Computed values

## Al(N(CH₃)₂)2/CoAl(110) (Al/Co-terminated)
rev-vdW-DF2 results
shortest bond from adsorbate Al to surface Co: 2.40 Å
shortest bond from adsorbate Al to surface Al: 2.61 Å
shortest bond from adsorbate N to surface Al: 2.25 Å
Al-N bond length within the adsorbate: 1.90 Å
C-N bond length within the adsorbate: 1.47 Å